RbAu3Ga2 intermetallic (Pnma), (101) facet by r²SCAN → E_surf 0.58 J m⁻²
AuCd8In15Ge8As32 (I-4), (103) surface by r2SCAN+rVV10 → E_surf 0.74 J m⁻²
rubidium vanadium oxide Rb3V5O14 (P31m), (10-10) facet by r²SCAN → E_surf 0.52 J m⁻²
nickel copper silicide Ni15CuSi24 (P3m1), (10-13) facet, spin polarization neglected by r²SCAN → E_surf 1.68 J m⁻²
lithium zinc gallium sulfide LiZn2GaS4 (I-42m), (110) facet by r2SCAN+rVV10 → E_surf 0.70 J m⁻²
Cu2ZnGeTe2S2(001) slab (C2) by r2SCAN+rVV10 → E_surf 0.54 J m⁻²
yttrium selenide Y4Se7 (P-4b2), (110) facet by r2SCAN+rVV10 → E_surf 0.70 J m⁻²
TmFe2Al intermetallic (P6_3/mmc), (10-11) facet by r²SCAN → E_surf 1.78 J m⁻²
tetragonal diplatinum silicide(112) slab by r2SCAN+rVV10 → E_surf 1.84 J m⁻²
MoSeS (molybdenum sulfoselenide) (P-3m1), (0001) facet by r2SCAN+D4 → E_surf 0.15 J m⁻²
PtGe2Si21O48 (C2), (010) surface by r²SCAN (remark: may be polar) → E_surf 1.79 J m⁻²
Ti2Cu3 intermetallic (P4/nmm), (101) facet by r²SCAN → E_surf 2.33 J m⁻²
Zr3AsTe3(102) slab (P2_1/m) by PBEsol → E_surf 0.50 J m⁻²
lead antimonide Pb4Sb3 (R-3m), (10-17) facet by r2SCAN+rVV10 → E_surf 0.48 J m⁻²
cobalt palladium niobium sulfide Co2PdNb4S12 (C2/m), (20-1) facet, spin polarization neglected by r2SCAN+rVV10 → E_surf 0.19 J m⁻²
yttrium monoaluminate perovskite(121) slab by r2SCAN+rVV10 → E_surf 1.90 J m⁻²
CaSnTeO6(10-12) slab (P312) by r²SCAN (remark: may be polar) → E_surf 1.20 J m⁻²
CaZn10Al2 intermetallic (Fmmm), (110) facet by r²SCAN → E_surf 0.92 J m⁻²
La4CoSn8 (Pmm2), (110) surface by r²SCAN → E_surf 0.81 J m⁻²
In3PS3(11-20) slab (P3m1) by r2SCAN+rVV10 → E_surf 0.64 J m⁻²
CuMg2InSe4 (I-42m), (101) surface by r²SCAN → E_surf 0.53 J m⁻²
strontium gold oxide SrAuO2 (C2/m), (001) facet by r²SCAN → E_surf 0.91 J m⁻²
Nb3Ir (Pm-3n), (100) surface by r²SCAN → E_surf 2.76 J m⁻²
YPt2Zn3 intermetallic (P6/mmm), (21-30) facet by r²SCAN → E_surf 1.45 J m⁻²